## Ag2AlY in Fm-3m
DFT (LDA) results
remark: doubtful: it includes the strain energy of another functional's geometry
E_form: -0.38 eV atom⁻¹

## MgHgGePbP4 in I-4
MACE-MPA-0 (machine-learned potential) results
E_form: -0.02 eV atom⁻¹

## Sc2Pt10SiGe in I4/mmm
PET-OMat-S (machine-learned potential) results
E_form: -0.86 eV atom⁻¹

## B3Nb2V2 in C2/m
DFT (PBEsol) results
E_form: -0.39 eV atom⁻¹

## TiW in Cmme
PET-OMAD-S (machine-learned potential) results
E_form: 0.02 eV atom⁻¹

## Pt2Se3S in P-3m1
SCAN+rVV10 results
E_form: -0.52 eV atom⁻¹

## CrHf6PbSn in P-6
rSCAN results
remark: doubtful: it includes the strain energy of another functional's geometry
E_form: -0.14 eV atom⁻¹

## Mg2O8SiSnZn2 in C2/m
DFT (r2SCAN) results
E_form: -2.30 eV atom⁻¹

## FeP4Ru in P2/m
DFT (PBEsol) results
E_form: -0.68 eV atom⁻¹

## Ag6Au7 in R-3m
hybrid DFT (HSE06) results
remark: doubtful: it includes the strain energy of another functional's geometry
E_form: 0.01 eV atom⁻¹

## La2Ir4InGa3 in P-4m2
hybrid DFT (HSE06) results
E_form: -0.79 eV atom⁻¹

## BiSb3Te6 in P21/m
DFT (PBEsol) results
E_form: -0.10 eV atom⁻¹

## Ge2Hf3Ni4Si2 in Immm
PET-OMat-S (machine-learned potential) results
E_form: -0.77 eV atom⁻¹

## La4Mn2Ni5PtSi8 in I-42m
DFT (r2SCAN) results
E_form: -0.81 eV atom⁻¹

## Ga4InP5 in R3m
DFT (LDA) results
remark: doubtful: it includes the strain energy of another functional's geometry
E_form: -0.35 eV atom⁻¹

## BNi in I4_1/amd
r2SCAN+rVV10 results
E_form: -0.24 eV atom⁻¹
expt.: BNi (orthorhombic, Cmcm): formation enthalpy -46.4 kJ/mol (298 K)

## Br5Cs2ITi in I4mm
hybrid DFT (HSE06) results
E_form: -1.67 eV atom⁻¹

## S2Sc5Se2Si in C2/m
SCAN results
remark: doubtful: it includes the strain energy of another functional's geometry
E_form: -1.75 eV atom⁻¹

## Nb3Ti4 in I4/mmm
MACE-MPA-0 (machine-learned potential) results
remark: doubtful: it relaxed to a cell whose proportions differ from the given one's by over 8%
E_form: 0.04 eV atom⁻¹

## CdCl4S2Sn2Zn in C2/m
DFT (LDA) results
remark: doubtful: it includes the strain energy of another functional's geometry
E_form: -0.99 eV atom⁻¹

## Al3GaSe8Zn2 in R-3m
MACE-MPA-0+D3(BJ) (machine-learned potential) results
E_form: -0.77 eV atom⁻¹

## In7GaAl2P6As4 in C2
PET-OMAD-S (machine-learned potential) results
E_form: -0.26 eV atom⁻¹

## HfTiN in C2/m
hybrid DFT (HSE06) results
remark: doubtful: it includes the strain energy of another functional's geometry
E_form: -1.32 eV atom⁻¹

## Co6IrPtSi4 in Pm
DFT (r2SCAN) results
remark: doubtful: it includes the strain energy of another functional's geometry
E_form: -0.38 eV atom⁻¹